Computed values

- CaSn₄ [I4/mmm]: LDA D(E) averaged from about 0.2 eV below to about 0.2 eV above E_F 0.606 states/eV per atom
- NiCuAl2 [P3m1]: r²SCAN D(E) averaged from about 0.2 eV below to about 0.2 eV above E_F 0.395 states/eV per atom, mean Fermi speed 5.791 10⁵ m/s, intraband plasma frequency ω_p (isotropic average) 6.148 eV, Drude ħω_p (ab-plane component) 5.781 eV, unscreened plasma frequency along c 6.824 eV, direction-averaged ρλ 10.02 10⁻¹⁶ Ω m²
- Ni₂CuPb [I4/mmm]: r²SCAN D(E) averaged from about 0.2 eV below to about 0.2 eV above E_F 0.581 states/eV per atom, mean Fermi speed 5.060 10⁵ m/s
- TiNi₄Al₅ [P4/mmm]: r²SCAN D(E) averaged from about 0.2 eV below to about 0.2 eV above E_F 0.472 states/eV per atom
- Ca2HfVSb4 [P2/m]: r2SCAN+SOC D(E) averaged from about 0.2 eV below to about 0.2 eV above E_F 0.450 states/eV per atom, largest single-site spin moment (m_max) 2.088 μB, largest absolute orbital contribution to an atom's magnetic moment 0.034 μB
- BaZn₂GeAl [I4mm], with the lattice vectors of BaZn₂GeSi: HSE06 D(E) averaged from about 0.2 eV below to about 0.2 eV above E_F 0.289 states/eV per atom
- Si3CGe2 [I-4m2]: HSE06 D(E) averaged from about 0.2 eV below to about 0.2 eV above E_F 0.020 states/eV per atom
- NbV₂In₃ [C2/m]: LDA D(E) averaged from about 0.2 eV below to about 0.2 eV above E_F 0.826 states/eV per atom
- V₄Ga₂CN [P3̄m1]: WC (remark: doubtful: the average over energy may be far from the value at the Fermi level itself, and can even change the other way) D(E) averaged from about 0.2 eV below to about 0.2 eV above E_F 0.637 states/eV per atom
- Ta₃Sn [Pm3̄n]: LDA D(E) averaged from about 0.2 eV below to about 0.2 eV above E_F 1.233 states/eV per atom
- Zr₂RuHg [P4/mmm], with the lattice vectors of Zr₂RuZn: optB86b-vdW D(E) averaged from about 0.2 eV below to about 0.2 eV above E_F 0.762 states/eV per atom, mean Fermi speed 3.589 10⁵ m/s
- TiNiCo₅ [P4/mmm]: WC D(E) averaged from about 0.2 eV below to about 0.2 eV above E_F 1.316 states/eV per atom, spin polarization P close to the Fermi level -68.94 %, largest single-site spin moment (m_max) 1.600 μB